m-ZrO2 (space group P21/c) with substitutional La at 12.5% and Ge at 6.25% of cation sites plus charge-compensating vacancies at 3.12% of O sites, zero stress, one Zr26La4Ge2O62 special quasirandom structure (SQS); r2SCAN+rVV10 (remark: not checked against measurements; the polar phase is strongly distorted; a more distorted form of the stress-free polar phase is lower); energy relative to the polar orthorhombic Pca2_1 phase: 6.9 meV per formula unit
t-phase HfO2 (space group P42/nmc) with 6.25 cation% Y and 6.25 cation% Nb, zero stress, one Hf28Y2Nb2O64 special quasirandom structure (SQS); r2SCAN+rVV10 (remark: this method missed its lab check); energy relative to the polar orthorhombic Pca2_1 phase: 51.5 meV per formula unit